formula & case & theory & remark & log₁₀ of the equilibrium fractional surface coverage of the undissociated molecule at 250 °C, reactions excluded \\
\hline
a-SiO2 with an OH site density of 4.1 sites/nm² & Mo(CO)6 adsorbed on a full inhibitor layer of benzotriazole (bound by benzotriazole + OH* → C6H4N3* + H2O; 2.1 per nm²), surface cell area 1.45 nm², p = 10 Pa & transition-state theory on ωB97M-V//r2SCAN+rVV10 & not checked against measurements; one patch of a glass that a learned potential made; the slab has a lower form; with estimated vibrations & -5.8 \\